We ran DFT (r2SCAN) on the recoil ejection of H from the surface of slab of Si(100)-(2×1) with each dimer atom capped by one H and HCl subsequently added at an areal density of 3.4 nm⁻² (H coordinated to 1 Si of the surface, topmost atom 2.10 Å higher, H kicked straight out along the normal, lateral cell area 1.18 nm², 0 K) and found that its pre-kick H-Si surface-attachment bond length is 1.49 Å and its net atomic charge from Bader analysis of the H atom about to be kicked is -0.61 e.